Simulation summary

## TiTaMoCo$_9$ (space group #99)
RPBE results
density of states within about 0.4 eV of the Fermi level: 0.981 states/eV per atom

## InGaTeSe (space group #10), under 1 GPa
DFT-PBE results
density of states within about 0.4 eV of the Fermi level: 0.387 states/eV per atom

## Ta$_5$NbC$_2$N$_4$ (space group #8)
DFT (LDA) results
density of states within about 0.4 eV of the Fermi level: 0.235 states/eV per atom

## ordered Zr$_{0.25}$Ti$_{0.75}$Si$_2$ (space group #21), +1.5% biaxial strain parallel to (001)
RPBE results
density of states within about 0.4 eV of the Fermi level: 0.374 states/eV per atom

## Ta$_3$Nb$_4$N$_7$ (space group #12), under 3 GPa
DFT-PBEsol results
density of states within about 0.4 eV of the Fermi level: 0.383 states/eV per atom

## Zr$_2$Ti$_4$NbN$_7$ (space group #166), +1.5% biaxial strain parallel to (0001)
DFT-PBE results
density of states within about 0.4 eV of the Fermi level: 0.415 states/eV per atom
energy relative to the unstrained cell: 6.515 meV/atom
mean in-plane stress, positive in tension: 6.624 GPa

## TiNb3O8 (space group Immm), at 4 GPa
revPBE results
density of states within about 0.4 eV of the Fermi level: 0.538 states/eV per atom

## Ir$_4$Pd$_4$GeSi$_7$ (space group #6), applied [010]–[001] shear of +3%
SCAN results
density of states within about 0.4 eV of the Fermi level: 0.216 states/eV per atom

## AuCuSn$_2$ (space group #156), -3.6% biaxial strain parallel to (0001)
DFT-PBE results
density of states within about 0.4 eV of the Fermi level: 0.353 states/eV per atom
mean in-plane stress, positive in tension: -5.347 GPa

## Pt$_7$FeNi$_8$ (space group #69)
revPBE results
density of states within about 0.4 eV of the Fermi level: 1.295 states/eV per atom
spin polarisation near the Fermi level: -43.07 %
largest spin moment on one atom: 3.076 μB

## Ta$_5$NbRu$_6$ (space group #12), under 6 GPa
WC results
density of states within about 0.4 eV of the Fermi level: 0.840 states/eV per atom

## W3MoTe8 (space group Pm), at 2 GPa
rSCAN results
density of states within about 0.4 eV of the Fermi level: 0.275 states/eV per atom

## HfZrV$_2$S$_8$ (space group #10), (001)-layered antiferromagnetic order
PBE+D3(BJ) results
density of states within about 0.4 eV of the Fermi level: 0.508 states/eV per atom
largest spin moment on one atom: 1.007 μB
energy relative to the ferromagnetic start: 13.39 meV per V atom

## cobalt digermanide (space group #64), under 8 GPa
DFT (LDA) results
density of states within about 0.4 eV of the Fermi level: 0.381 states/eV per atom

## Mn2PBr (space group Cm), +1% uniaxial strain along [100]
DFT-PBE results
density of states within about 0.4 eV of the Fermi level: 0.390 states/eV per atom
largest spin moment on one atom: 3.640 μB
energy relative to the unstrained cell: 0.218 meV/atom
uniaxial stress, positive in tension: 0.519 GPa

## GeTaCSn (space group #156), under 6 GPa
revPBE results
density of states within about 0.4 eV of the Fermi level: 0.456 states/eV per atom